First-principles data

Rb2SeF4Br2 (space group I4/mmm)
functional: GGA-PBEsol
mean atomic volume: 25.7 A^3/atom

orthorhombic Y2Si3 (space group #44)
functional: GGA-PBEsol
bulk modulus: 84 GPa

rhombohedral Ba2LaTaO6 (space group #148)
functional: r²SCAN
remark: without LO-TO splitting
maximum zone-center phonon frequency (no LO-TO splitting): 785 1/cm

α-Ge3N4
functional: GGA-PBEsol
mean atomic volume: 12.5 A^3/atom